{"compound": "Ca2Au3Al2", "space_group": "Cmcm", "method": "DFT-r2SCAN", "volume per atom [Å^3/atom]": 21}
{"compound": "CoGa2Cl8", "space_group": "C2/c", "method": "r2SCAN+U+rVV10", "volume per atom [Å^3/atom]": 25}
{"compound": "Rb3CaPu2S6", "space_group": "C2/m", "method": "r2SCAN+rVV10", "volume per atom [Å^3/atom]": 28}
{"compound": "RbTlZn2Cl8", "space_group": "P-1", "method": "r2SCAN+rVV10", "volume per atom [Å^3/atom]": 27}
{"compound": "La4Rh7Ga6", "space_group": "Im-3m", "method": "DFT-r2SCAN", "volume per atom [Å^3/atom]": 19}
{"compound": "C9H14O5", "space_group": "P2_1", "method": "r2SCAN+rVV10", "volume per atom [Å^3/atom]": 8}
{"compound": "K2AlHF4", "space_group": "P4/mmm", "method": "DFT-r2SCAN", "volume per atom [Å^3/atom]": 16}
{"compound": "BaAsS3", "space_group": "P21/c", "method": "r2SCAN+rVV10", "volume per atom [Å^3/atom]": 27}
{"compound": "RbBaPTe4", "space_group": "P2_1/m", "method": "r2SCAN+rVV10", "volume per atom [Å^3/atom]": 38}
{"compound": "Pt2CuB2", "space_group": "I4/mmm", "method": "DFT-r2SCAN", "volume per atom [Å^3/atom]": 11}
{"compound": "Er3SiO4(SeO3)2F", "space_group": "Pnna", "method": "DFT-r2SCAN", "volume per atom [Å^3/atom]": 13}
{"compound": "TlAg2(CO3)2", "space_group": "P-1", "method": "DFT-r2SCAN", "volume per atom [Å^3/atom]": 15}
{"compound": "ZrNiSi3", "space_group": "Cmmm", "method": "DFT-r2SCAN", "volume per atom [Å^3/atom]": 15}
{"compound": "SrPt2Bi2", "space_group": "P4/nmm", "method": "r2SCAN+rVV10", "volume per atom [Å^3/atom]": 25}
{"compound": "gamma-Ag2WO4", "space_group": "Fd-3m", "method": "DFT-r2SCAN", "volume per atom [Å^3/atom]": 15}
{"compound": "CaAl2Te4", "space_group": "Cccm", "method": "r2SCAN+rVV10", "volume per atom [Å^3/atom]": 31}
{"compound": "Sc2Al", "space_group": "I4/mmm", "method": "DFT-r2SCAN", "volume per atom [Å^3/atom]": 21}
{"compound": "Y2Sc2In2O", "space_group": "I4/mmm", "method": "DFT-r2SCAN", "volume per atom [Å^3/atom]": 22}
{"compound": "GdTmH2Cl4", "space_group": "P-6m2", "method": "r2SCAN+rVV10", "volume per atom [Å^3/atom]": 19}
{"compound": "La8CoRh2Ir", "space_group": "P2/m", "method": "DFT-r2SCAN", "volume per atom [Å^3/atom]": 33}
{"compound": "Ba3Pd2Al9", "space_group": "Immm", "method": "DFT-r2SCAN", "volume per atom [Å^3/atom]": 24}
{"compound": "Sr2AsH", "space_group": "P2_1/c", "method": "r2SCAN+rVV10", "volume per atom [Å^3/atom]": 26}
{"compound": "MoNi6Rh", "space_group": "Fmmm", "method": "DFT-r2SCAN", "volume per atom [Å^3/atom]": 11}
{"compound": "Sr4RhAg3", "space_group": "Pmm2", "method": "DFT-r2SCAN", "volume per atom [Å^3/atom]": 30}